strontium palladium platinum nitride (Sr2PdPtN) in #123 / r2SCAN / mean interband ε2 from 800 to 2500 nm 13
Ba2P7Cl in #11 / r2SCAN+rVV10 shifted to the HSE06 gap / refractive index at long wavelengths 2.63 / electronic permittivity 6.91 / refractive index at 589 nm 2.88 / birefringence at long wavelengths 0.051 / birefringence at 589 nm 0.127 / onset of direct absorption at 1 per μm 2.60 eV
CaMgZn in P21/c / r2SCAN / width of hyperbolic range 0.00 eV / mean interband ε2 from 800 to 2500 nm 47
Y3MnIr8 intermetallic in #160 / r2SCAN / formation energy -0.68 eV per atom
rubidium palladium fluoride (RbPdF3) in #221 / r2SCAN / net magnetic moment 0.00 μB per atom
Ba2Cu4Te4O11Cl4 in P-1 / HSE06 / calculated least direct gap 2.50 eV / calculated band gap with spin-orbit coupling 2.45 eV
Cs4MnS4 in P42/nmc / r2SCAN+rVV10 / site moments (Mn) 2.79 μB / site moments (S) -0.04 μB
Ca5Zn2 intermetallic in #15 / r2SCAN / shear modulus 9.8 GPa / Young's modulus 26.0 GPa / Poisson ratio 0.32 / density 2.36 g/cm³ / hydrostatic bulk modulus 24.4 GPa / universal anisotropy index 0.56
indium aluminum fluoride (InAlF4) in #140 / r2SCAN / energy above hull 39 meV/atom / cohesive energy 4.75 eV/atom / density 4.41 g/cm³
cerium tin oxide (Ce2SnO2) in #139 / r2SCAN / unscreened plasma energy of free electrons 2.46 eV / least unscreened plasma energy over polarisations 0.53 eV / lowest plasmon 2.71 eV / width of clear window above plasmon 0.00 eV / sunlight absorbed by an opaque piece 53 % / daylight through a 10 nm film 52 %
strontium tin nitride (Sr7Sn3N2) in #65 / HSE06 / calculated band gap with spin-orbit coupling 0.00 eV
BaCaPdZn in R3m / r2SCAN+rVV10 / electrons per atom (filled shells, Ba 5p) 6.0 / band centre from the Fermi level (filled shells, Ba 5p) -14.39 eV / electrons per atom (filled shells, Pd 4d) 9.7 / band centre from the Fermi level (filled shells, Pd 4d) -3.17 eV / electrons per atom (filled shells, Zn 3d) 10 / band centre from the Fermi level (filled shells, Zn 3d) -7.51 eV
KTi3Bi5 intermetallic in #191 / r2SCAN+rVV10 / plasma frequency 3.87 eV / rms Fermi velocity 6.02 ×10⁵ m/s / resistivity times mean free path 21.5 ×10⁻¹⁶ Ω m² / lowest plasma frequency 1.11 eV / highest plasma frequency 4.67 eV / resistivity times mean free path along best axis 14.8 ×10⁻¹⁶ Ω m²
bismuth nickel sulfide (Bi4NiS7) in #12 / r2SCAN / sizes of spin moments (with spin-orbit coupling, Ni) 1.42 μB
strontium ruthenium iridium oxide (Sr6RuIr2O12) in #12 / r2SCAN / electrons per atom (filled shells, Ru 4d) 5.9 / band centre from the Fermi level (filled shells, Ru 4d) -4.28 eV / electrons per atom (filled shells, Ir 5d) 6.7 / band centre from the Fermi level (filled shells, Ir 5d) -3.88 eV / electrons per atom (filled shells, O 2p) 5.1 / band centre from the Fermi level (filled shells, O 2p) -3.89 eV
CuTb2B8O16 in #14 / r2SCAN+U / electrons per atom (filled shells, O 2p) 4.9 / band centre from the valence band top (filled shells, O 2p) -3.52 eV